DFT results

Compound	Symmetry	observed	Method	Remark	Result
Ba3Nb2VO9	P-3m1	-	HSE06	-	high-frequency dielectric constant 6.15; index of refraction (n) 2.48; optical anisotropy Δn 0.003; reflectance in the transparent region below the gap 0.181; electronic contribution to the polarizability 30.9 Å³ per formula unit
Ba2CaCr2O6	I4/mmm	-	r2SCAN+U and HSE06	-	high-frequency dielectric constant 4.36; ionic contribution to the dielectric constant 12.6; index of refraction (n) 2.09; optical anisotropy Δn 0.185; reflectance in the transparent region below the gap 0.124; electronic contribution to the polarizability 19.6 Å³ per formula unit
α-MnMoO4	C2/m	refractive index = 2.11 (mean index, strongly birefringent)	HSE06	-	high-frequency dielectric constant 3.65; index of refraction (n) 1.91; optical anisotropy Δn 0.087; reflectance in the transparent region below the gap 0.098; electronic contribution to the polarizability 9.66 Å³ per formula unit
SeO2	P41212	SeO2 (P42/mbc): refractive index = 1.76 (at 589 nm), size of the birefringence = 0.03 (at 589 nm)	r²SCAN	has imaginary modes	high-frequency dielectric constant 4.57; index of refraction (n) 2.14; optical anisotropy Δn 0.114; reflectance in the transparent region below the gap 0.131; electronic contribution to the polarizability 5.72 Å³ per formula unit; maximum polar LO phonon wavenumber 870 cm^-1
KCoAu3(CN)6	P312	-	HSE06	-	high-frequency dielectric constant 3.34; index of refraction (n) 1.83; optical anisotropy Δn 0.001; reflectance in the transparent region below the gap 0.086; electronic contribution to the polarizability 32.6 Å³ per formula unit
ilmenite-type MnGeO3	R-3	MnGeO3 (orthopyroxene (enstatite type), Pbca): refractive index = 1.826 (single crystal, at 589 nm, least principal value)	HSE06	-	high-frequency dielectric constant 3.87; index of refraction (n) 1.97; optical anisotropy Δn 0.036; reflectance in the transparent region below the gap 0.106; electronic contribution to the polarizability 6.11 Å³ per formula unit
Cs2Te3	Cmc21	-	r2SCAN and r2SCAN+rVV10	-	high-frequency dielectric constant 7.49; ionic contribution to the dielectric constant 2.94; index of refraction (n) 2.74; optical anisotropy Δn 1.215; reflectance in the transparent region below the gap 0.216; electronic contribution to the polarizability 36.4 Å³ per formula unit
La2Cu2O5	C2/m	-	r2SCAN and HSE06	-	high-frequency dielectric constant 4.81; ionic contribution to the dielectric constant 11.3; index of refraction (n) 2.19; optical anisotropy Δn 0.471; reflectance in the transparent region below the gap 0.140; electronic contribution to the polarizability 16.9 Å³ per formula unit